r2SCAN predicts that SrCu6Sn2 (space group P4/mmm, No. 123) has an unscreened free-electron (Drude) plasma energy of 5.33 eV, a lowest principal unscreened plasma frequency of 5.02 eV, a lowest plasmon frequency of 12.61 eV, a Q_LSP (−ε′/ε″) at 633 nm of 0.54, a solar energy absorption of an opaque layer of 35 % and a daylight transmittance of a 10 nm film of 28 %.
r2SCAN gives NbCrSi4 (space group C2/m, No. 12) an unscreened free-electron (Drude) plasma energy of 3.66 eV, a lowest principal unscreened plasma frequency of 2.62 eV, a lowest plasmon frequency of 20.96 eV, a solar energy absorption of an opaque layer of 52 %, a daylight transmittance of a 10 nm film of 19 % and a width of the energy range where the principal components of Re ε differ in sign of 0.00 eV.
r2SCAN gives CaZr4Ir5 (space group P4/mmm, No. 123) an unscreened free-electron (Drude) plasma energy of 4.74 eV, a lowest principal unscreened plasma frequency of 3.97 eV, a lowest plasmon frequency of 13.61 eV, a Q_LSP (−ε′/ε″) at 633 nm of 0.23, a solar energy absorption of an opaque layer of 41 % and a daylight transmittance of a 10 nm film of 39 %.
r2SCAN predicts that La3Ga2Si2 (space group C2/m, No. 12) has an unscreened free-electron (Drude) plasma energy of 2.38 eV, a lowest principal unscreened plasma frequency of 2.08 eV, a lowest plasmon frequency of 13.11 eV, a solar energy absorption of an opaque layer of 48 %, a daylight transmittance of a 10 nm film of 24 % and a width of the energy range where the principal components of Re ε differ in sign of 0.00 eV.
r2SCAN predicts that SrTiAsF (space group P4/nmm) has an unscreened free-electron (Drude) plasma energy of 1.94 eV, a lowest principal unscreened plasma frequency of 0.14 eV, a lowest plasmon frequency of 9.51 eV, an interband transition threshold of 0.34 eV, a solar energy absorption of an opaque layer of 72 % and a daylight transmittance of a 10 nm film of 47 %.
r2SCAN predicts that Y4Rh2IrCu (space group P4/mmm, No. 123) has an unscreened free-electron (Drude) plasma energy of 4.75 eV, a lowest principal unscreened plasma frequency of 4.19 eV, a lowest plasmon frequency of 10.53 eV, a Q_LSP (−ε′/ε″) at 633 nm of 0.53, a solar energy absorption of an opaque layer of 39 % and a daylight transmittance of a 10 nm film of 45 %.
r2SCAN predicts that La3Ni2Ge4 (space group C2/m, No. 12) has an unscreened free-electron (Drude) plasma energy of 2.46 eV, a lowest principal unscreened plasma frequency of 1.66 eV, a lowest plasmon frequency of 13.65 eV, a solar energy absorption of an opaque layer of 52 %, a daylight transmittance of a 10 nm film of 32 % and a width of the energy range where the principal components of Re ε differ in sign of 0.00 eV.
r2SCAN gives Y3ZrNi8 (space group R3m, No. 160) an unscreened free-electron (Drude) plasma energy of 2.79 eV, a lowest principal unscreened plasma frequency of 2.51 eV, a lowest plasmon frequency of 11.04 eV, a Q_LSP (−ε′/ε″) at 633 nm of 0.50, a solar energy absorption of an opaque layer of 36 % and a daylight transmittance of a 10 nm film of 21 %.
r2SCAN gives W2MoAl4Ge2 (space group C2, No. 5) an unscreened free-electron (Drude) plasma energy of 2.70 eV, a lowest principal unscreened plasma frequency of 2.15 eV, a lowest plasmon frequency of 20.07 eV, a solar energy absorption of an opaque layer of 54 %, a daylight transmittance of a 10 nm film of 28 % and a width of the energy range where the principal components of Re ε differ in sign of 0.00 eV.
r2SCAN gives ZnNb2Se4 (space group C2/m) an unscreened free-electron (Drude) plasma energy of 2.01 eV, a lowest principal unscreened plasma frequency of 1.43 eV, a lowest plasmon frequency of 20.40 eV, a solar energy absorption of an opaque layer of 64 %, a daylight transmittance of a 10 nm film of 46 % and a width of the energy range where the principal components of Re ε differ in sign of 0.00 eV.
r2SCAN gives SrAu6Ge2 (space group C2/m, No. 12) an unscreened free-electron (Drude) plasma energy of 4.74 eV, a lowest principal unscreened plasma frequency of 4.18 eV, a lowest plasmon frequency of 10.33 eV, a Q_LSP (−ε′/ε″) at 633 nm of 0.43, a solar energy absorption of an opaque layer of 36 % and a daylight transmittance of a 10 nm film of 26 %.
r2SCAN gives Y2Rh5AgGe2 (space group P4/mbm, No. 127) an unscreened free-electron (Drude) plasma energy of 3.49 eV, a lowest principal unscreened plasma frequency of 2.85 eV, a lowest plasmon frequency of 12.49 eV, a Q_LSP (−ε′/ε″) at 633 nm of 0.17, a solar energy absorption of an opaque layer of 43 % and a daylight transmittance of a 10 nm film of 24 %.
r2SCAN predicts that Pd3CuZn2 (space group Cmmm, No. 65) has an unscreened free-electron (Drude) plasma energy of 5.58 eV, a lowest principal unscreened plasma frequency of 5.42 eV, a Q_LSP (−ε′/ε″) at 633 nm of 0.48, a solar energy absorption of an opaque layer of 35 %, a daylight transmittance of a 10 nm film of 30 % and a width of the energy range where the principal components of Re ε differ in sign of 0.00 eV.
r²SCAN+rVV10 gives LiSbPo2 (space group C2/c) an unscreened free-electron (Drude) plasma energy of 1.90 eV, a lowest principal unscreened plasma frequency of 1.05 eV, a lowest plasmon frequency of 14.74 eV, a solar energy absorption of an opaque layer of 37 %, a daylight transmittance of a 10 nm film of 15 % and a width of the energy range where the principal components of Re ε differ in sign of 0.00 eV.
r2SCAN gives ScCu4Zn (space group F-43m, No. 216) an unscreened free-electron (Drude) plasma energy of 4.67 eV, a lowest plasmon frequency of 12.54 eV, a Q_LSP (−ε′/ε″) at 633 nm of 0.52, a solar energy absorption of an opaque layer of 36 %, a daylight transmittance of a 10 nm film of 23 % and a mean ε2 over 800–2500 nm (interband only, no Drude term) of 40.
r2SCAN predicts that Cu2Au3In (space group Cmmm, No. 65) has an unscreened free-electron (Drude) plasma energy of 8.13 eV, a lowest principal unscreened plasma frequency of 8.02 eV, a Q_LSP (−ε′/ε″) at 633 nm of 1.4, a solar energy absorption of an opaque layer of 21 %, a daylight transmittance of a 10 nm film of 38 % and a width of the energy range where the principal components of Re ε differ in sign of 0.00 eV.
r2SCAN predicts that Li2Rh3B2 (space group Pbam, No. 55) has an unscreened free-electron (Drude) plasma energy of 3.88 eV, a lowest principal unscreened plasma frequency of 3.52 eV, a lowest plasmon frequency of 17.51 eV, a solar energy absorption of an opaque layer of 48 %, a daylight transmittance of a 10 nm film of 28 % and a width of the energy range where the principal components of Re ε differ in sign of 0.00 eV.
r2SCAN predicts that YPt4Al (space group Cmmm, No. 65) has an unscreened free-electron (Drude) plasma energy of 4.76 eV, a lowest principal unscreened plasma frequency of 4.20 eV, a Q_LSP (−ε′/ε″) at 633 nm of 0.26, a solar energy absorption of an opaque layer of 36 %, a daylight transmittance of a 10 nm film of 24 % and a width of the energy range where the principal components of Re ε differ in sign of 0.00 eV.
r2SCAN predicts that La3CuAg2 (space group P4/mmm) has an unscreened free-electron (Drude) plasma energy of 4.59 eV, a lowest principal unscreened plasma frequency of 3.91 eV, a lowest plasmon frequency of 10.75 eV, a Q_LSP (−ε′/ε″) at 633 nm of 0.25, a solar energy absorption of an opaque layer of 41 % and a daylight transmittance of a 10 nm film of 33 %.
r2SCAN gives FeRh2Pt (space group P4/mmm, No. 123) an unscreened free-electron (Drude) plasma energy of 5.98 eV, a Q_LSP (−ε′/ε″) at 633 nm of 0.35, a solar energy absorption of an opaque layer of 27 %, a daylight transmittance of a 10 nm film of 10 %, a width of the energy range where the principal components of Re ε differ in sign of 0.00 eV and a mean ε2 over 800–2500 nm (interband only, no Drude term) of 63.
r²SCAN+rVV10 gives La6Si2AsI3 (space group C2/m, No. 12) an unscreened free-electron (Drude) plasma energy of 3.02 eV, a lowest principal unscreened plasma frequency of 1.79 eV, a lowest plasmon frequency of 11.86 eV, a solar energy absorption of an opaque layer of 62 %, a daylight transmittance of a 10 nm film of 57 % and a width of the energy range where the principal components of Re ε differ in sign of 0.52 eV.
r²SCAN+rVV10 gives Ni2AsSe3 (space group P-3m1, No. 164) an unscreened free-electron (Drude) plasma energy of 4.51 eV, a lowest principal unscreened plasma frequency of 3.53 eV, a lowest plasmon frequency of 20.96 eV, a Q_LSP (−ε′/ε″) at 633 nm of 0.30, a solar energy absorption of an opaque layer of 34 % and a daylight transmittance of a 10 nm film of 21 %.
r2SCAN predicts that Mg6PtAu2 (space group P-62m) has an unscreened free-electron (Drude) plasma energy of 6.39 eV, a lowest principal unscreened plasma frequency of 5.64 eV, a lowest plasmon frequency of 9.21 eV, a Q_LSP (−ε′/ε″) at 633 nm of 1.1, a solar energy absorption of an opaque layer of 22 % and a daylight transmittance of a 10 nm film of 26 %.
r2SCAN gives NbCrGaC (space group P-3m1) an unscreened free-electron (Drude) plasma energy of 2.88 eV, a lowest principal unscreened plasma frequency of 1.00 eV, a lowest plasmon frequency of 18.28 eV, a solar energy absorption of an opaque layer of 45 %, a daylight transmittance of a 10 nm film of 20 % and a width of the energy range where the principal components of Re ε differ in sign of 0.01 eV.